Computed values

crystal & system & theory & remark & harmonic normal-mode frequency [cm-1] \\
\hline
otherwise H-terminated Si(110) & band of the Ge-Si stretch of SiH3 bonded to Ge (one mode per cell) at the reacting site after the step Si2H6(g) → SiH3* + SiH3* (at two bonded surface atoms (bare Si and bare Ge)), 1.3 nm² surface cell & rev-vdW-DF2 & the product may have lower forms; less sure, as it couples to atoms that were held & 324 \\